Computed values

orthorhombic TiW₂TaSi₄ (Pmm2), Zn replacing Si (ZnSi) (next to 6 Si, 2 Ta, 1 Ti and 3 W), Zn doping level: 12.5% by LDA → density of states within about 0.4 eV of the Fermi level 0.523 states/eV per atom
rhombohedral MgZnO₂ (R3̄m), (112̄0) face, d_slab = 6.0 Å by MACE-MPA-0+D3(BJ) (machine-learned potential) → surface energy 2.14 J/m²
orthorhombic SrBiO₂Cl (Cmcm) by PET-OMat-S (machine-learned potential) → volume 21.0 Å³ per atom
trigonal ZrSSe (P3m1), ultrathin sheet, thickness of 2 layers by r2SCAN+D3(BJ) → electron effective mass 0.48 electron masses
trigonal TaMoN₂ (P3̄m1) by r2SCAN → formation energy -0.80 eV per atom
bcc Fe (Im-3m), (111) surface, 4.0 Å film by LDA → density of states within about 0.2 eV of the Fermi level 1.369 states/eV per atom, spin polarisation near the Fermi level 14.57 %, largest spin moment on one atom 2.667 μB
trigonal In₃GaTeSe₃ (P3m1) by LDA (remark: doubtful: it includes the strain energy of another functional's geometry) → formation energy -0.43 eV per atom
hexagonal Be₃La₂P₄ (P6̄m2) by AM05 (remark: doubtful: it includes the strain energy of another functional's geometry) → formation energy -0.61 eV per atom
YTeF (R-3m), (11-20) surface, 8.2 Å film by PBEsol → electron affinity 3.59 eV
cubic Ba₂AlTaO₆ (Fm3̄m) by PBEsol → formation energy -3.12 eV per atom
Cs2NaAlH6 (Fm-3m) by r2SCAN → volume 15.8 Å³ per atom
cubic FeIr₃ (Pm3̄m), (111) face, d_slab = 4.3 Å by PBE (remark: doubtful) → work function 5.29 eV
WC-type NbN by PW91 → density of states within about 0.2 eV of the Fermi level 0.117 states/eV per atom
In2AlGa3N6 (P1) by SevenNet-0 (machine-learned potential) → formation energy -0.46 eV per atom
rutile TiO₂ (P4₂/mnm), In replacing Ti (InTi), on 1 of 8 sublattice sites by GFN1-xTB (tight binding) → calculated widest gap near the Fermi level 1.629 eV, calculated gap between filled and empty levels 0.000 eV; vs measured: undoped TiO2 (rutile, P42/mnm): band gap = 3.0 eV (direct)
trigonal TiS₂ (P3̄m1), ultrathin sheet, 1 monolayer by PBE+D3(BJ) → cleavage energy 0.53 J/m²
tetragonal IrCuAl₂ (P4/mmm), (110) face, d_slab = 6.3 Å by PBEsol → density of states within about 0.2 eV of the Fermi level 0.418 states/eV per atom
tetragonal Na₄MgTe₂Cl₂ (I4/mmm), (100) face, d_slab = 11.8 Å by r2SCAN → ionization energy 4.49 eV
h-GaTe, ultrathin sheet, thickness of 4 layers by PBE+D3(BJ) → cleavage energy 0.31 J/m²
monoclinic HfTiO₄ (Pc), (010) face, d_slab = 4.7 Å by HSE06 → ionization energy 8.91 eV
rhombohedral Sn₅Ge₂Si₃ (R3m) by PBEsol → density of states within about 0.4 eV of the Fermi level 0.171 states/eV per atom
ZrSnSe4 (P-3m1), In substituting for Zr, 11.1% In by PBE+D3(BJ) → lattice constant a 3.794 Å, lattice constant c 12.04 Å, mean distance from the doped site to its 6 nearest neighbours 2.780 Å, change in volume per atom -0.059 %
trigonal Ca₂NH (P3̄m1), (101̄0) face, d_slab = 9.0 Å by HSE06@PBE → ionization energy 3.18 eV
rhombohedral Cu₄Al₃ (R3̄m), (112̄0) face, d_slab = 4.0 Å by r2SCAN → work function 4.43 eV